DFT results

Calculations on a threefold-coordinated As with a dangling bond, bonded to one As, one Ga and one In, near the interface of Al2O3 on the As-terminated In0.5Ga0.5As(001) surface (1.4 Å into the In0.5Ga0.5As from interface 2, the lower As-terminated (001) face of In0.5Ga0.5As against Al2O3, total charge -1, reaction: As-H + H in a bond of the channel → bare As + H2) with DFT-HSE06 (remark: one path at one site in one model; the bonds that change differ from those named; not checked against measurements) yield an energy of the initial state relative to the neutral dangling bond alone, H2 in the gas and an electron at the conduction edge of In0.5Ga0.5As of -0.35 eV, an energy of the transition state relative to the neutral dangling bond alone, H2 in the gas and an electron at the conduction edge of In0.5Ga0.5As of 1.01 eV and an energy of the final state relative to the neutral dangling bond alone, H2 in the gas and an electron at the conduction edge of In0.5Ga0.5As of -0.26 eV.